tantalum monophosphide (I4₁md), N(P) defect, 1 of 18 replaced by PET-OMAD-S (machine-learned potential) → ΔE_sub 1.05 eV
chalcopyrite AgInSe2 (I-42d), Ir substituting for Ag, 1 in 8 by PET-OMat-S+D3(BJ) (machine-learned potential) → ΔE_sub 2.39 eV
Cu2TlInS4 (I-4), Sn substituting for Tl, 1 in 4 by PBEsol+D3(BJ) (remark: doubtful: it includes the strain energy of another functional's geometry) → ΔE_sub -0.06 eV
HfPtSi (Pnma), Mn substituting for Si, 1 in 8 by AM05 (remark: doubtful: it includes the strain energy of another functional's geometry) → ΔE_sub 2.85 eV
BiRu3O6 (R3), Pb substituting for Ru (site 2 of 3), 1 in 9 by HSE06 (remark: doubtful: it includes the strain energy of another functional's geometry) → ΔE_sub 0.58 eV
ordered ZnSe₀.₈Te₀.₂ (Cm), Ga(Zn) defect (next to 3 Se and 1 Te), 1 of 15 replaced by r2SCAN+rVV10 → ΔE_sub 1.56 eV
ordered Mg₀.₅Zn₁.₅SnO₄ (C2/m), F(O) defect (next to 1 Mg, 2 Sn and 1 Zn), 1 of 16 replaced by PBEsol+D3 (remark: doubtful: it includes the strain energy of another functional's geometry) → ΔE_sub 0.50 eV
CaCd₂Cs₂O₄ (C2/m), N(O) defect (6-fold site), 1 of 12 replaced by LDA (remark: doubtful: it includes the strain energy of another functional's geometry) → ΔE_sub 5.11 eV